Pd$_{3}$Zr (space group No. 221), using the TiPd$_{3}$ cell parameters by HSE => density of states N(E) averaged over approximately E$_{F}$ ± 0.2 eV 0.268 states/eV per atom, mean carrier speed at the Fermi energy 3.416 10⁵ m/s
ScCoAl5 (space group P4/mmm) by HSE12s+SOC => density of states N(E) averaged over approximately E$_{F}$ ± 0.2 eV 0.249 states/eV per atom
Nb2CuCS2 (space group P3m1) by TPSS => density of states N(E) averaged over approximately E$_{F}$ ± 0.2 eV 0.286 states/eV per atom
Y2In (space group P63/mmc), +2.4% uniaxial strain along [1-100] by mBEEF => density of states N(E) averaged over approximately E$_{F}$ ± 0.2 eV 1.271 states/eV per atom
AlYSi (space group No. 129) by DFT-LDA => density of states N(E) averaged over approximately E$_{F}$ ± 0.2 eV 0.493 states/eV per atom
PbZn$_{5}$ (space group No. 155), using the Ni$_{5}$Pb cell parameters by HSE => density of states N(E) averaged over approximately E$_{F}$ ± 0.2 eV 0.277 states/eV per atom
GaIn$_{2}$N$_{2}$As (space group No. 156) by TASK => density of states N(E) averaged over approximately E$_{F}$ ± 0.2 eV 0.068 states/eV per atom
W$_{3}$Nb (space group No. 123) by OFR2 => density of states N(E) averaged over approximately E$_{F}$ ± 0.2 eV 0.382 states/eV per atom, mean carrier speed at the Fermi energy 7.855 10⁵ m/s